- Cd3Si2Y2 in C2/m, No. 12: PET-OMat-S (machine-learned potential) formation energy -0.44 eV/atom